{"compound": "P2₁/c LaVO₄(010) covered by R3m BaTiO₃(112̄0)", "method": "r²SCAN+rVV10", "W_sep [J/m^2]": 1.39, "minimum interfacial distance [Å]": 2.19, "interface dipole barrier [eV]": -0.22}
{"compound": "ErBi on AlGaN2(0001)", "method": "r²SCAN with HSE06 band edges", "remark": "this method failed its lab check; 4f levels left out", "E_c − E_F at the interface [eV]": 1.33, "E_F − E_v at the interface [eV]": 2.85}
{"compound": "bilayer with PtTeS on top of WSeTe", "method": "r²SCAN+rVV10", "remark": "unreliable, as it has next to no gap", "interface binding energy [meV/Å²]": 17.71, "d_interlayer [Å]": 3.526, "interfacial dipole step ΔV [eV]": 0.633}
{"compound": "P3̄m1 Ge₂Sb₂Te₅(0001) covered by Fm3̄m DyH₂(111)", "method": "r²SCAN+rVV10", "minimum interfacial distance [Å]": 3.05, "interface dipole barrier [eV]": -1.25}
{"compound": "Pnma MoO₃(100) covered by Fm3̄m VH₂(110)", "method": "r²SCAN+rVV10", "remark": "this method failed a lab check: work of separation", "W_sep [J/m^2]": 1.85}
{"compound": "P4₂/mnm MoO₂(001) covered by I4̄2d SiO₂(001)", "method": "r²SCAN+rVV10", "remark": "an idealized interface; this method failed its lab check", "inverse areal capacitance of the interface with ions held fixed [m²/F]": -1.5, "frozen-ion interfacial contribution to the equivalent oxide thickness [Å]": -0.5}
{"compound": "Re(0001) on TiO2(101) (anatase structure)", "method": "r²SCAN+rVV10 with HSE06 band edges", "E_c − E_F at the interface [eV]": 0.23}
{"compound": "P6₃/mmc Ti(101̄0) covered by P4₁2₁2 TeO₂(101), which rearranged", "method": "r²SCAN+rVV10", "remark": "an idealized interface; this method failed its lab check", "inverse areal capacitance of the interface with ions held fixed [m²/F]": -3.2, "frozen-ion interfacial contribution to the equivalent oxide thickness [Å]": -1.1}
{"compound": "F4̄3m ZnS(110)/I4̄2d CuAlS₂(110), lattice match 3", "method": "r²SCAN+rVV10", "remark": "this method missed its lab check", "hole barrier from the film into the substrate [eV]": -1.05, "electron barrier from the substrate into the film [eV]": -0.59}
{"compound": "RuAl(110)–fluorite-type SrF₂(110) interface", "method": "r²SCAN+rVV10 with HSE06 band edges", "E_c − E_F at the interface [eV]": 3.40}
{"compound": "AgMg(110)–Mo-terminated A15-type Mo₃Si(110) interface", "method": "r²SCAN+rVV10", "W_sep [J/m^2]": 2.93, "interfacial work of adhesion (bounded above by 2γ of the metal) [J/m^2]": 2.18, "contact angle [degrees]": 0, "vertical distance across the interface [Å]": 1.83}
{"compound": "Pd(001)–ZrO₂(110) (polar orthorhombic hafnia type) interface", "method": "r²SCAN+rVV10 with HSE06 band edges", "E_c − E_F at the interface [eV]": 2.87}